Computed values

WC predicts that the (11-20) face of intermetallic Ru3CuAl2 (#164) (6.3 Å thick film) (remark: doubtful: it includes the strain energy of another functional's geometry) has a γ_surf of 2.6 J/m^2.

DFT (PBEsol) predicts that the (101) face of uranium dibismuthide (#129) (7.9 Å thick film) (remark: not the ground state; doubtful) has a γ_surf of 0.9 J/m^2.

CHGNet 0.3.0+D3(BJ) (machine-learned potential) gives the (010) face of UCdO4 (uranium cadmium oxide) (#65) (3.5 Å thick film) a γ_surf of 0.5 J/m^2.

PET-MAD-S 1.6 (machine-learned potential) gives the (11-20) surface of AlBAs2 (R3m) (7.3 Å film) a γ_surf of 0.7 J/m^2.

MACE-MPA-0 (machine-learned potential) gives the (101) face of Nb4AlB (niobium aluminum boride) (#124) (3.9 Å thick film) a γ_surf of 2.3 J/m^2.

DFT (r2SCAN) predicts that the (010) face of intermetallic CrCo2 (#63) (12.8 Å thick film) (remark: doubtful) has a γ_surf of 2.3 J/m^2.

rSCAN gives the (100) surface of Y2VAsO8 (I-4m2) (10.6 Å film) (remark: doubtful: it includes the strain energy of another functional's geometry) a γ_surf of 0.7 J/m^2.

MS-B86bl predicts that the (10-10) face of intermetallic FeGa2Al6 (#189) (12.1 Å thick film) (remark: doubtful: it includes the strain energy of another functional's geometry) has a γ_surf of 0.9 J/m^2.

SCAN+rVV10 predicts that the (110) surface of Mg3BN3 (P4/mmm) (6.5 Å film) (remark: doubtful: it includes the strain energy of another functional's geometry) has a γ_surf of 1.0 J/m^2.

r2SCAN+SOC predicts that the (10-10) face of intermetallic Sc3Ru2IrAl3 (#189) (17.6 Å thick film) has a γ_surf of 1.7 J/m^2.

hybrid DFT (HSE06) predicts that the (100) face of Sr2HgAsSb (#36) (4.6 Å thick film) has a γ_surf of 0.6 J/m^2.

MACE-MPA-0 (machine-learned potential) predicts that the (0001) face of intermetallic RhCo3 (#194) (6.1 Å thick film) has a γ_surf of 2.0 J/m^2.

hybrid DFT (HSE06) predicts that the (100) surface of In2Ga3Sb5 (I-4m2) (6.7 Å film) has a γ_surf of 0.5 J/m^2.

hybrid DFT (HSE06) predicts that the (001) surface of CsTl2NbTe4 (I-42m) (18.0 Å film) has a γ_surf of 0.1 J/m^2.

DFT (r2SCAN) predicts that the (0001) surface of Y2Pd6B (R-3m) (9.3 Å film) has a γ_surf of 1.4 J/m^2.

hybrid DFT (HSE06) predicts that the (0001) face of Ni3AuSb8 (nickel gold antimonide) (#148) (3.6 Å thick film) (remark: doubtful: it includes the strain energy of another functional's geometry) has a γ_surf of 0.5 J/m^2.

DFT (r2SCAN) predicts that the (0001) face of intermetallic Pd2Ag7 (#162) (13.9 Å thick film) has a γ_surf of 0.9 J/m^2.

hybrid DFT (HSE06) gives the (11-20) face of CaAg2Se2 (calcium silver selenide) (#164) (6.4 Å thick film) a γ_surf of 0.5 J/m^2.

DFT (PBEsol) gives the (100) face of intermetallic MnCo5Zn2 (#139) (4.0 Å thick film) a γ_surf of 2.0 J/m^2.

hybrid DFT (HSE06) predicts that the (11-20) surface of TiMo2RuN4 (P-3m1) (4.3 Å film) (remark: doubtful: it includes the strain energy of another functional's geometry) has a γ_surf of 2.3 J/m^2.

DFT (r2SCAN) predicts that the (001) face of Zr2CuSi4 (zirconium copper silicide) (#63) (7.3 Å thick film) has a γ_surf of 1.8 J/m^2.

DFT (r2SCAN) gives the (11-20) face of ordered Cd0.8Zn0.2S (#160) (8.1 Å thick film) a γ_surf of 0.4 J/m^2.

WC gives the (100) face of germanium disulfide (#43) (6.4 Å thick film) (remark: doubtful: it includes the strain energy of another functional's geometry) a γ_surf of 0.4 J/m^2.

DFT (PBEsol) gives the (110) face of intermetallic Y2ZnIn (#123) (12.7 Å thick film) a γ_surf of 1.2 J/m^2.

DFT (PBEsol) gives the (010) face of intermetallic NiAuZn3 (#11) (7.3 Å thick film) a γ_surf of 1.5 J/m^2.

DFT (PBEsol) predicts that the (110) surface of Ta2Nb5 (I4/mmm) (6.9 Å film) has a γ_surf of 2.4 J/m^2.

r2SCAN+SOC predicts that the (0001) face of intermetallic TaIr3 (#166) (4.5 Å thick film) (remark: doubtful: it includes the strain energy of another functional's geometry) has a γ_surf of 2.7 J/m^2.

DFT (r2SCAN) predicts that the (010) face of BaPtAuBiSb (#11) (4.8 Å thick film) has a γ_surf of 0.5 J/m^2.

r2SCAN+SOC gives the (11-20) face of intermetallic LaY4Al2 (#166) (8.0 Å thick film) (remark: doubtful: it includes the strain energy of another functional's geometry) a γ_surf of 1.1 J/m^2.

vdW-DF3-opt2 predicts that the (010) face of ruthenium monoboride (#71) (9.8 Å thick film) (remark: doubtful: it includes the strain energy of another functional's geometry) has a γ_surf of 3.4 J/m^2.

DFT (PBEsol) predicts that the (001) face of intermetallic NbGa (#141) (14.8 Å thick film) has a γ_surf of 2.4 J/m^2.

DFT-LDA gives the (100) face of CdHg4SSe4 (#119) (6.4 Å thick film) (remark: doubtful: it includes the strain energy of another functional's geometry) a γ_surf of 0.4 J/m^2.